DFT results

r2SCAN ΔSCF on r2SCAN+rVV10 geometries predicts that a Ga atom (in C4H10Ga; bonded to 2 C, and to 2 O of the surface) of the adsorbed product of the step O-H* + GaEt3 → O-GaEt2* + C2H6 on hydroxylated β-Ga2O3(010) surface with 5.8 terminal and 5.8 bridging OH groups per nm² (coverage 0.73 × 10¹⁴ cm⁻²) (remark: its lab check passed, but had no case like this; its calibration, in a metal, may not carry over; the product may have lower forms) has a Ga 2p3/2 BE (vs. E_vac of the adsorbate-free surface, one-point calibration to experiment) of 1122.01 eV.